| Compound | Method | Remark | Formation energy relative to Mo(s), HF(g) and H2(g) [eV] |
|---|---|---|---|
| MoHF5 adsorbed on the Mo (110) facet | rev-vdW-DF2 | this method missed its lab check; some starts fell apart, so it may be short-lived | -4.49 |